| Compound | Space group | System | Method | Remark | Result |
|---|---|---|---|---|---|
| elemental silicon (Si) | - | Sn–H complex (Sn_Si–Hᵢ), net spin 0 μB at charge +1 and 1 μB at charge 0, in a metastable form at charge 0 | DFT (r2SCAN) | one charge is never the lowest (negative U) | ΔQ (+1/0) 1.47 amu^½ Å; ΔR_max between charge states +1 and 0 0.41 Å |
| β-trisilicon tetranitride | - | As replacing N (As_N), on the N site with 3 Si neighbours at a mean 1.74 Å, net spin 1 μB at charge +1 and 0 μB at charge 0, in a metastable form at charge +1 | hybrid DFT (HSE06) | one charge is never the lowest (negative U) | ΔQ (+1/0) 2.82 amu^½ Å; ΔR_max between charge states +1 and 0 0.43 Å |
| baddeleyite-type HfO2 | - | technetium-for-hafnium substitution, net magnetization 3 μB (q = 0), 2 μB (q = -1) | HISS | - | ΔQ (0/-1) 1.44 amu^½ Å; ΔR_max between charge states 0 and -1 0.12 Å |
| wurtzite GaN | P63mc | Ni on Ga's site, net spin 3 μB at charge 0 and 2 μB at charge -1 | HISS | - | ΔQ (0/-1) 1.04 amu^½ Å; ΔR_max between charge states 0 and -1 0.13 Å |
| alpha-aluminium oxide | - | Ir replacing Al (Ir_Al), net spin 0 μB at charge 0 and 1 μB at charge -1 | DD-r²SCAN | - | ΔQ (0/-1) 1.88 amu^½ Å; ΔR_max between charge states 0 and -1 0.24 Å |
| 4H-carborundum | - | Mo at an interstitial site (Moᵢ), net spin 3 μB at charge +3 and 2 μB at charge +2 | DD-r²SCAN | the spin is unsure | ΔQ (+3/+2) 0.95 amu^½ Å; ΔR_max between charge states +3 and +2 0.07 Å |
| alpha-quartz silicon dioxide | - | As–vacancy complex (As_Si–Va_O), net spin 0 μB at charge +1 and 1 μB at charge 0, in a metastable form at charge 0 | hybrid DFT (HSE06) | - | ΔQ (+1/0) 9.48 amu^½ Å; ΔR_max between charge states +1 and 0 0.88 Å |
| β-gallia | - | N at an interstitial site (Nᵢ), net spin 1 μB at charge 0 and 0 μB at charge -1, in a metastable form at charge -1 | hybrid DFT (HSE06) | - | ΔQ (0/-1) 3.24 amu^½ Å; ΔR_max between charge states 0 and -1 0.42 Å |
| indium gallium zinc oxide (InGaZnO₄) | P2/m | N–vacancy complex (N_O–Va_O), with its cations ordered, on the O site with 2 Ga + 2 Zn neighbours at a mean 1.99 Å and the O site with 2 Ga + 2 Zn neighbours at a mean 1.99 Å, net spin 1 μB at charge +2 and 0 μB at charge +1, in a metastable form at charge +2 | hybrid DFT (HSE06) | the pair isn't bound at some charges | ΔQ (+2/+1) 2.59 amu^½ Å; ΔR_max between charge states +2 and +1 0.15 Å |
| zinc(II) oxide (ZnO) | - | Pd replacing Zn (Pd_Zn), net spin 2 μB at charge 0 and 1 μB at charge -1 | DD-r²SCAN | - | ΔQ (0/-1) 4.02 amu^½ Å; ΔR_max between charge states 0 and -1 0.35 Å |